Simulation summary

With HSE06, we obtain for the (10-10) surface of Cs3Cl2Br (space group P-3m1) (12.8 Å film) an ionization energy of 5.95 eV.
With r2SCAN+D3(BJ)-ATM, we obtain for As substituting for O (site 6 of 8) in LaTiNO2 (space group P1) (12.5% As) (remark: doubtful: the moment doesn't fit the electron count, so bands are partly filled on this k-mesh) a calculated width of the largest electronic gap close to E_F of 0.374 eV and a calculated energy separation between the highest filled and lowest empty states of 0.000 eV.
With EAM (force field), we obtain for Co2PtPd (space group P4/mmm) a second-order elastic constant C44 of 96.75 GPa, a Voigt-Reuss-Hill Poisson ratio ν_VRH of 0.358, a polycrystalline longitudinal sound velocity of 4.698 km s⁻¹, a speed of sound (shear waves, polycrystal) of 2.209 km s⁻¹ and a θ_D from elastic constants of 314.7 K.
Calculations on the (110) surface of CaLaAgTe3 (space group P21/m) (7.7 Å film) with PBEsol yield an electron affinity of 3.37 eV.
Calculations on the (11-20) surface of Sc2CS (space group P63/mmc) (6.8 Å film) with SevenNet-l3i5 (machine-learned potential) yield a surface energy per unit area of 1.52 J/m^2.
Calculations on the (001) surface of Cu2InSn (space group Pmmn) (21.3 Å film) with LDA yield a WF of 4.21 eV.
With r²SCAN, we obtain for Hf substituting for Ac in Na2AcBiSe4 (space group P2/m) (1 in 4) a calculated width of the largest electronic gap close to E_F of 1.785 eV and a calculated energy separation between the highest filled and lowest empty states of 0.000 eV.
With LDA, we obtain for the (110) surface of Mn2FeAs (space group F-43m) (10.0 Å film) (remark: doubtful) a magnetic moment of 0.54 μ_B/atom.
With mBEEF, we obtain for YPd3Al2 (space group P63/mmc) an electronic density of states near the Fermi level (within about 0.4 eV) of 0.395 states/eV per atom.
Calculations on the point defect Al_Si in BaSiSe3 (space group C2/m) (1 in 8) with r²SCAN yield an energy of substitution of 0.00 eV.
Calculations on the (100) surface of KNa2P (space group Pmmn) (19.6 Å film) with HSE06 yield an electron affinity of 2.80 eV.
With SCAN+rVV10, we obtain for the (10-10) surface of ScIn2N3 (space group P-3m1) (5.6 Å film) (remark: doubtful: it includes the strain energy of another functional's geometry) a surface energy per unit area of 2.78 J/m^2.
With PBEsol+DMFT, we obtain for B2 TaRu (space group Pm-3m) a largest paramagnetic-state d-shell local moment at long times of 0.243 μB, a largest instantaneous d-shell moment m_inst of 1.516 μB and a quasiparticle mass renormalisation of 1.170.
With r²SCAN, we obtain for Ta substituting for Cu (site 1 of 2) in Cu3Nb2O8 (space group P-1) (1 in 6) (remark: not the ground state) a M_tot per cell of 2 μB and a maximum atom-resolved spin moment of 0.615 μB.
Calculations on Al substituting for As (4-fold site) in Sr2MgRh4As3 (space group C222) (1 in 9) with r²SCAN yield an energy of substitution of 0.41 eV.
Calculations on the (010) surface of TiCoAl4 (space group Amm2) (7.8 Å film) with PBEsol yield an electronic density of states near the Fermi level (within about 0.2 eV) of 0.636 states/eV per atom.
Calculations on the point defect W_V in NbVP (space group P31m) (1 in 9) with HSEsol+SOC yield an electronic density of states near the Fermi level (within about 0.4 eV) of 0.334 states/eV per atom.
Calculations on the (11-20) surface of SrTa2O6 (space group P-31m) (10.6 Å film) with r2SCAN+D3(BJ)-ATM yield an ionization energy of 7.99 eV.
With HSEsol, we obtain for the (001) surface of PbTe2 (space group Pa-3) (15.3 Å film) a calculated band gap E_g of 1.00 eV.
With r²SCAN, we obtain for the point defect In_Pt in gamma′-Pt3Al (1 in 24) an electronic density of states near the Fermi level (within about 0.4 eV) of 0.475 states/eV per atom.
With PBEsol, we obtain for Mg2Rh5AlB2 (space group P4/mbm) an enthalpy of formation of -0.72 eV per atom.
Calculations on Ag3AsS4 (space group I-42m) with r²SCAN yield a mass per unit volume of 4.821 g/cc, an average nearest-neighbor distance ⟨d_NN⟩ of 2.331 angstrom and an average distance between Ag and its 4 nearest neighbours of 2.546 angstrom.
With r²SCAN, we obtain for NaMgSO4F (space group C2/c) a unit-cell parameter a of 6.603 angstrom, a unit-cell edge length b of 8.543 angstrom and a cell parameter along the c axis of 7.027 angstrom.
Calculations on a neutral Cd-on-Hg antisite (site 1 of 2) in CdHg2Zn3Se6 (space group Pmm2) (24-atom cell) with r2SCAN+rVV10 yield a calculated width of the largest electronic gap close to E_F of 0.786 eV and a calculated energy separation between the highest filled and lowest empty states of 0.786 eV.
Calculations on a two-dimensional crystal of LiH2N (space group C2/c) (2 layers) with r2SCAN+D3(BJ) yield a cleavage energy of 0.31 J/m^2.
Calculations on the point defect Pt_Pd in SrPd2GeP (space group I4mm) (1 in 10) with r2SCAN+SOC yield an electronic density of states near the Fermi level (within about 0.4 eV) of 0.454 states/eV per atom.
With optPBE-vdW, we obtain for the (11-20) surface of GaB3N3P (space group P3m1) (5.8 Å film) an electron affinity of 4.04 eV.
Calculations on the (110) surface of wolframite-type ScNbO4 (space group P2/c) (7.3 Å film) with HSE12s yield an electron affinity of 3.19 eV.
With SCAN+rVV10, we obtain for a two-dimensional crystal of HfTi2Te6 (space group P-31m) (2 layers) an electronic density of states near the Fermi level (within about 0.2 eV) of 0.389 states/eV per atom.
With r2SCAN+rVV10, we obtain for a two-dimensional crystal of CdCl2-type CoCl2 (space group R-3m) (1 layer) a cleavage energy of 0.23 J/m^2.
With HSE06+D3(BJ), we obtain for a two-dimensional crystal of AuBi2F12 (space group P-1) (1 layer) a WF of 10.12 eV.
With PBEsol, we obtain for the point defect Cu_Ge in Ti5Ge3 (space group P63/mcm) (1 in 12) an energy of substitution of 2.08 eV.